4H-SiC (P63mc), complex formed by a vanadium-for-silicon substitution and a scandium-for-silicon substitution, 4H polytype, charge +1, spin 1/2, on the quasi-cubic site of Si and the quasi-cubic site of Si, about C1 symmetry, nucleus: Si with 4 C at 1.86 to 1.88 Å, 1.86 Å from the atom with the most spin by r²SCAN on HSE06 geometries -> Voronoi spin population of the atom -0.001 electrons
clean InN(0001)-2×2 with In adatoms, reaction NH2N(CH3)2(g) → NH2* + N(CH3)2* (dissociative adsorption; NH2 goes to the In rest atom and N(CH3)2 to the In adatom) at an adatom and the nearest rest atom (bare In and bare In), 1.30 nm² cell by rev-vdW-DF2//r²SCAN+rVV10 (remark: r2SCAN+rVV10 missed its lab check on barriers; its electronic state is in doubt) -> relative energy of the transition state (zero = separated reactants) -0.57 eV, reverse activation barrier E_a(rev) 1.84 eV